{"formula": "α-cristobalite SiO2(101) with 2.4 OSiMe3 and 2.4 OH per nm²", "case": "F atom (bonded to Ti; one of 4 alike) of intact adsorbed TiF4, coverage 0.61 per nm²", "xc": "HSE06 ΔSCF on r²SCAN+rVV10 geometries", "remark": "not checked against measurements; one of several forms of this termination", "F 1s binding energy shift relative to F bonded to Ti in gas-phase TiF4 [eV]": -2.33}
{"formula": "HfO2(-111) (monoclinic, clean surface)", "case": "F atom (bonded to Hf of the surface) of reacted ClF3 (split into ClF (on O) and 2 × F (on Hf)), areal coverage of 0.76 per square nanometer", "xc": "HSE06 ΔSCF on r²SCAN+rVV10 geometries", "remark": "not checked against measurements; other products may be lower", "F 1s core-electron binding-energy shift relative to molecular ClF3 in the gas phase, F bound to Cl, mean over 3 atoms [eV]": -3.40}
{"formula": "amorphous Al2O3 with 7.2 OH groups/nm²", "case": "F atom (bonded to Al of the surface; accepting an H bond from O; one of 2 alike) of reacted ClF3 (split into ClFO (with O from the slab, with no bond to the surface) and 2 × F (on Al)), areal coverage of 0.90 per square nanometer", "xc": "PBEsol ΔSCF on r²SCAN+rVV10 geometries", "remark": "not checked against measurements; one small patch, and a learned potential made the glass; the surface is metastable, as it has a lower form; other products may be lower", "F 1s core-electron binding-energy shift relative to molecular ClF3 in the gas phase, F bound to Cl, mean over 3 atoms [eV]": -4.21}
{"formula": "bare (111) surface of cubic bixbyite In2O3", "case": "F atom (bonded to 2 In of the surface) of reacted XeF2 (split into FXe (on O) and F (on In)), areal coverage of 0.56 per square nanometer", "xc": "r²SCAN ΔSCF on r²SCAN+rVV10 geometries", "remark": "not checked against measurements; other products may be lower", "F 1s binding energy shift relative to F bonded to Xe in gas-phase XeF2 [eV]": -2.70, "F 1s BE shift, initial-state part (reference: F bonded to Xe in gas-phase XeF2) [eV]": -1.38, "electronic relaxation part of the fluorine 1s XPS shift, referenced to F attached to Xe in XeF2 vapour [eV]": -1.32}
{"formula": "Ru(0001)-p(2×2)-O (θ = 1/4, hcp sites)", "case": "F atom (bonded to Ta; one of 4 alike) of intact adsorbed TaF5, areal coverage of 0.99 per square nanometer", "xc": "PBEsol ΔSCF on r²SCAN+rVV10 geometries", "remark": "not checked against measurements", "ΔEB(F 1s) + Φ(adsorbate-free surface), relative to the average over 5 F bonded to Ta in gaseous TaF5 [eV]": -3.31}